Task: estimate the ωB97M-V//ωB97X-D3(BJ) result for gaseous SeBr (name: selenium monobromide).
Answer: Se(4p) character of the hole left by vertical ionisation 81 %, Br(4p) character of the hole left by vertical ionisation 19 % and √⟨r²⟩ of the orbital emptied upon vertical ionization 1.6 Å

Task: estimate the ωB97M-V//ωB97X-D3(BJ) result for gaseous Se(OH)(OEt) (name: ethoxo(hydroxo)selenium).
Answer: Se(4p) character of the hole left by vertical ionisation 84 %, O(2p) character of the hole left by vertical ionisation 11 % and √⟨r²⟩ of the orbital emptied upon vertical ionization 1.5 Å